Formula; Symmetry; System; Functional; Result
monoclinic Ta2BaNaO6; C2/m, no. 12; -; DFT (r2SCAN); "lattice parameter along the a axis 8.042 Å; length of lattice vector b 8.038 Å; unit-cell edge length c 4.031 Å"
monoclinic Ga4In2PAs5; Cm, no. 8; -; DFT (r2SCAN); "lattice parameter along the a axis 13.53 Å; length of lattice vector b 4.083 Å; unit-cell edge length c 11.60 Å"
Ca3AsClBr2; P4/mmm; Ge substituting for As, 1 in 4; DFT (r2SCAN); "lattice parameter along the a axis 5.837 Å; unit-cell edge length c 5.960 Å; mean distance between the dopant and its 6 nearest neighbours 2.961 Å; per-atom volume change ΔV/V0 0.673 %"
rhombohedral ZrHf2S3Se3; R3, no. 146; bismuth at the zirconium position, 1 in 4; r2SCAN+rVV10; "lattice parameter along the a axis 6.470 Å; unit-cell edge length c 17.98 Å; mean distance between the dopant and its 6 nearest neighbours 2.816 Å; per-atom volume change ΔV/V0 0.910 %"